Computed values

Crystal & Symmetry & Theory & Lowest zone-center optical phonon frequency (negative if imaginary) [cm⁻¹] \\
\hline
KNbH₃ & Pm3̄m & PET-OMAD-S (machine-learned potential) & 40.36 \\